derived from HSE06, and from the Bethe-Salpeter equation (on r2SCAN's bands, from G0W0's gap), with any spin-orbit correction run on double perovskite Cs2NaScCl6 [Fm-3m] finished: first bright exciton energy with spin-orbit correction = 5.87 eV
derived from HSE06, and from the Bethe-Salpeter equation (on r2SCAN's bands, from G0W0's gap), with any spin-orbit correction run on Ca₃Ga₂O₆ [I4/mmm] finished: first bright exciton energy with spin-orbit correction = 4.42 eV